Computed values

Calculations on Ag$_{3}$AsS$_{4}$ in Pmn2$_{1}$ with HSE06 yield a calculated minimum direct energy gap of 1.65 eV, a mass density of 4.74 g/cm^3 and an energy relative to competing phases of -10 meV per atom. With HSE06, we obtain for SrCa3O4 in Cmmm a calculated minimum direct energy gap of 5.09 eV, a mass density of 3.86 g/cm^3 and an energy relative to competing phases of 27 meV per atom. Calculations on Bi$_{2}$Ge$_{2}$S$_{5}$ in P$\bar{3}$m1 with HSE06 yield a calculated minimum direct energy gap of 1.09 eV. With HSE06+D3, we obtain for Tl$_{2}$Se in P31m a calculated minimum direct energy gap of 1.33 eV, a calculated band gap including spin-orbit coupling of 0.87 eV, a mass density of 9.14 g/cm^3 and an energy relative to competing phases of -42 meV per atom. Experimentally, Tl2Se (tetragonal, P4/n) has a density of 9.05 g/cm³. With r2SCANh, we obtain for CdInAsS in R3m a calculated minimum direct energy gap of 1.00 eV, a calculated band gap including spin-orbit coupling of 0.88 eV, a mass density of 5.17 g/cm^3 and an energy relative to competing phases of 20 meV per atom. With HSE06, we obtain for AgPd$_{2}$Se$_{3}$ in P$\bar{3}$m1 a calculated minimum direct energy gap of 0.39 eV. Calculations on Gd$_{2}$GeO$_{5}$ in P2$_{1}$/c with HSE06 yield a calculated minimum direct energy gap of 5.63 eV and a calculated band gap including spin-orbit coupling of 5.62 eV. Calculations on AgIn$_{3}$As$_{2}$Te$_{2}$ in P$\bar{4}$m2 with HSEsol yield a calculated minimum direct energy gap of 0.40 eV, a calculated band gap including spin-orbit coupling of 0.23 eV, a mass density of 5.91 g/cm^3 and an energy relative to competing phases of 11 meV per atom.